- InN (P63mc) with Se on 6.25% of the N sites (2.0×10²¹ cm⁻³), periodic array of neutral dopants, at the undoped r2SCAN lattice, no spin-orbit coupling: HSE06 on r2SCAN geometries (remark: not checked against measurements) Ω<sub>cell</sub> × rms electron–dopant matrix element M<sub>kk</sub>′ for k and k′ 0.55 Å⁻¹ apart at 1.44 eV from the band edge 50 eV Å³
- In2O3 (Ia-3) with P on 3.12% of the In sites (9.5×10²⁰ cm⁻³), periodic array of neutral dopants, site beside 6 O, at the undoped r2SCAN lattice, site symmetry 2, no spin-orbit coupling: LAK on r2SCAN geometries (remark: not checked against measurements) Ω<sub>cell</sub> × rms electron–dopant matrix element M<sub>kk</sub>′ for k and k′ 0.62 Å⁻¹ apart at 1.21 eV from the band edge 11 eV Å³
- F-43m SiGe host with lead incorporated at 1.56% of the silicon lattice positions (3.7×10²⁰ cm⁻³), ordered-alloy model without spin-orbit coupling, periodic arrangement of neutral dopant atoms, undoped bulk r2SCAN cell dimensions: r2SCAN (remark: not checked against measurements) Ω<sub>cell</sub> × rms electron–dopant matrix element M<sub>kk</sub>′ for k and k′ 0.57 Å⁻¹ apart at 0.04 eV from the band edge 42 eV Å³
- F-43m BP host with germanium incorporated at 1.56% of the boron lattice positions (6.7×10²⁰ cm⁻³), periodic charge-neutral doping, pristine r2SCAN lattice constants, SOC not included: r2SCAN (remark: not checked against measurements) Ω<sub>cell</sub> × rms electron–dopant matrix element M<sub>kk</sub>′ for k and k′ 0.69 Å⁻¹ apart at 0.04 eV from the band edge 9 eV Å³
- 2H polytype of MoS<sub>2</sub> (P63/mmc) with selenium replacing 6.25% of the sulfur (2.3×10²¹ dopant atoms per cm³), ordered uncharged dopants in a bulk layered crystal, r2SCAN+rVV10-optimized lattice of the undoped material, spin-orbit effects ignored: LAK on r2SCAN+rVV10 geometries (remark: not checked against measurements) Ω<sub>cell</sub> × rms electron–dopant matrix element M<sub>kk</sub>′ for k and k′ 1.14 Å⁻¹ apart at 0.02 eV from the band edge 5 eV Å³
- MgZnO<sub>2</sub> (Pmc2₁) with 6.25% Si substitution for Zn (1.3×10²¹ cm⁻³), ordered-alloy model without spin-orbit coupling, periodic arrangement of neutral dopant atoms, undoped bulk r2SCAN cell dimensions: r2SCAN (remark: not checked against measurements) Ω<sub>cell</sub> × rms electron–dopant matrix element M<sub>kk</sub>′ for k and k′ 0.74 Å⁻¹ apart at 1.26 eV from the band edge 34 eV Å³
- 2H-MoSe2 (P63/mmc) with S on 2.08% of the Se sites (6.7×10²⁰ cm⁻³), bulk layered crystal, periodic array of neutral dopants, at the undoped r2SCAN+rVV10 lattice, no spin-orbit coupling: HSE06 on r2SCAN+rVV10 geometries (remark: not checked against measurements) Ω<sub>cell</sub> × rms electron–dopant matrix element M<sub>kk</sub>′ for k and k′ 0.63 Å⁻¹ apart at 0.01 eV from the band edge 2 eV Å³
- anatase TiO2 (I41/amd) with Si on 3.12% of the Ti sites (9.1×10²⁰ cm⁻³), periodic array of neutral dopants, at the undoped r2SCAN lattice, no spin-orbit coupling: TASK on r2SCAN geometries (remark: not checked against measurements) Ω<sub>cell</sub> × rms electron–dopant matrix element M<sub>kk</sub>′ for k and k′ 0.66 Å⁻¹ apart at 0.12 eV from the band edge 41 eV Å³
- substitutionally Al-doped Zn<sub>2</sub>SnO<sub>4</sub> (P<sub>4122</sub>) (6.25% of Zn sites, 1.5×10²¹ cm⁻³), ordered array of neutral impurities, 6 nearest-neighbor O, pure host's r2SCAN lattice, local symmetry 2, spin-orbit coupling neglected: TASK on r2SCAN geometries (remark: not checked against measurements) Ω<sub>cell</sub> × rms electron–dopant matrix element M<sub>kk</sub>′ for k and k′ 0.81 Å⁻¹ apart at 1.69 eV from the band edge 13 eV Å³
- 2H-MoTe2 (P63/mmc) with S on 2.08% of the Te sites (5.4×10²⁰ cm⁻³), bulk layered crystal, periodic array of neutral dopants, at the undoped r2SCAN+rVV10 lattice, no spin-orbit coupling: TASK on r2SCAN+rVV10 geometries (remark: not checked against measurements) Ω<sub>cell</sub> × rms electron–dopant matrix element M<sub>kk</sub>′ for k and k′ 0.59 Å⁻¹ apart at 0.02 eV from the band edge 9 eV Å³
- 2H-phase MoS<sub>2</sub> (P63/mmc) with 1% F-for-S substitution (dopant concentration 3.7×10²⁰ cm⁻³), bulk layered material, dopants in the neutral charge state, periodically repeated, pristine-host r2SCAN+rVV10 cell, Cs (m) point symmetry at the dopant site, without SOC: LAK on r2SCAN+rVV10 geometries (remark: not checked against measurements; another form is close in energy, and other methods may prefer it) Ω<sub>cell</sub> × rms electron–dopant matrix element M<sub>kk</sub>′ for k and k′ 0.79 Å⁻¹ apart at 0.01 eV from the band edge 54 eV Å³
- cubic BN (F-43m) doped with O on 1.56% of the N sites (1.3×10²¹ cm⁻³), periodic charge-neutral doping, pristine r2SCAN lattice constants, SOC not included: TASK on r2SCAN geometries (remark: not checked against measurements) Ω<sub>cell</sub> × rms electron–dopant matrix element M<sub>kk</sub>′ for k and k′ 1.74 Å⁻¹ apart at 0.00 eV from the band edge 110 eV Å³
- In<sub>2</sub>O<sub>3</sub> (Ia-3) doped with iodine to 4.8×10²⁰ cm⁻³ (1.04% of the oxygen sites), periodic charge-neutral doping, pristine r2SCAN lattice constants, SOC not included: r2SCAN (remark: not checked against measurements) Ω<sub>cell</sub> × rms electron–dopant matrix element M<sub>kk</sub>′ for k and k′ 0.54 Å⁻¹ apart at 0.99 eV from the band edge 23 eV Å³
- bulk InP (F-43m) in which N substitutes for 6.25% of the P (N_N = 1.2×10²¹ cm⁻³), without spin-orbit coupling, r2SCAN+rVV10 cell size and shape kept as before doping, periodically spaced neutral dopants: r2SCAN (remark: not checked against measurements) Ω<sub>cell</sub> × rms electron–dopant matrix element M<sub>kk</sub>′ for k and k′ 1.07 Å⁻¹ apart at 0.81 eV from the band edge 130 eV Å³
- F-43m InP host with scandium incorporated at 3.12% of the indium lattice positions (6.1×10²⁰ cm⁻³), without spin-orbit coupling, r2SCAN+rVV10 cell size and shape kept as before doping, periodically spaced neutral dopants: TASK on r2SCAN geometries (remark: not checked against measurements) Ω<sub>cell</sub> × rms electron–dopant matrix element M<sub>kk</sub>′ for k and k′ 0.93 Å⁻¹ apart at 0.90 eV from the band edge 89 eV Å³
- 3C-SiC (F-43m) with V on 3.12% of the Si sites (1.5×10²¹ cm⁻³), periodic array of neutral dopants, at the undoped r2SCAN lattice, site symmetry -42m, no spin-orbit coupling: LAK on r2SCAN geometries (remark: not checked against measurements; another form is close in energy, and other methods may prefer it) Ω<sub>cell</sub> × rms electron–dopant matrix element M<sub>kk</sub>′ for k and k′ 1.44 Å⁻¹ apart at 0.00 eV from the band edge 4 eV Å³